Calculated properties

YLu2TaO7 in Cmcm
functional: DFT-PBEsol
E_f: -3.5 eV atom⁻¹

InGa3AlP5 in R3m, rhombohedral
functional: DFT-r2SCAN
E_f: -0.5 eV atom⁻¹

Ba2AgAu in P3m1, trigonal
functional: DFT-r2SCAN
E_f: -0.3 eV atom⁻¹

BaLuTe2 in R-3m, rhombohedral
functional: DFT-HSE06
remark: doubtful: it includes the strain energy of another functional's geometry
E_f: -1.7 eV atom⁻¹

InGa3Se4Te2 in Cm, monoclinic
functional: DFT-r2SCAN
E_f: -0.6 eV atom⁻¹

Y4PSb3 in Cmmm, orthorhombic
functional: PET-OMat-S (machine-learned potential)
E_f: -1.2 eV atom⁻¹

Ti2SnO6 in P-31m, trigonal
functional: DFT-HSE06
E_f: -2.7 eV atom⁻¹

BaSrLi in I4mm, tetragonal
functional: DFT-PBEsol
E_f: 0.0 eV atom⁻¹

Co4Ni in I4/m, tetragonal
functional: DFT-HSE06
remark: doubtful: the cell isn't fully relaxed
E_f: -0.1 eV atom⁻¹

Ni2AuPb in P4/mmm, tetragonal
functional: rSCAN
E_f: 0.2 eV atom⁻¹

YNiGa in P-6m2
functional: DFT-r2SCAN
E_f: -0.6 eV atom⁻¹

Ni3PdAg in C2/c, monoclinic
functional: r2SCAN+rVV10
E_f: 0.2 eV atom⁻¹